First-principles data

| crystal | symmetry | method | remark | result |
|---|---|---|---|---|
| ordered Cd0.2Zn0.8O | I-4m2 | r2SCAN+SOC | The undoped crystal's own electrons and holes change the coefficient by 10 μV/K or more up to 10¹⁸ per cm³ at 600 K and up to 10¹⁹ at 900 K, and the second set's often at heavier doping and lower temperature too. Those values, of which some even have their sign reversed, hang on the gap, and on giving electrons and holes the same relaxation time. r2SCAN usually makes a gap too narrow. HSE06 gives these bands a gap of 1.88 eV | undoped conductivity over relaxation time (600 K) 0.0084 ×10¹⁸ per Ω m s; undoped conductivity over relaxation time (900 K) 0.15 ×10¹⁸ per Ω m s |
| aluminum monotelluride | P63/mmc | HSE06+SOC | - | undoped conductivity over relaxation time (a, 900 K) 0.0017 ×10¹⁸ per Ω m s; undoped conductivity over relaxation time (c, 900 K) 0.0031 ×10¹⁸ per Ω m s |
| zinc gallium telluride | P-42m | r2SCAN+SOC | The undoped crystal's own electrons and holes change the coefficient by 10 μV/K or more up to 10¹⁸ per cm³ at 900 K, and the second set's often at heavier doping and lower temperature too. Those values hang on the gap, and on giving electrons and holes the same relaxation time. r2SCAN usually makes a gap too narrow. HSE06 gives these bands a gap of 1.08 eV | undoped conductivity over relaxation time (600 K) 0.0028 ×10¹⁸ per Ω m s; undoped conductivity over relaxation time (900 K) 0.069 ×10¹⁸ per Ω m s |
| Ba2AuAs | Fm-3m | r2SCAN+SOC | The undoped crystal's own electrons and holes change the coefficient by 10 μV/K or more up to 10¹⁸ per cm³ at 600 K and up to 10¹⁹ at 900 K, and the second set's often at heavier doping and lower temperature too. Those values hang on the gap, and on giving electrons and holes the same relaxation time. r2SCAN usually makes a gap too narrow. HSE06 gives these bands a gap of 0.86 eV | undoped conductivity over relaxation time (600 K) 0.013 ×10¹⁸ per Ω m s; undoped conductivity over relaxation time (900 K) 0.28 ×10¹⁸ per Ω m s |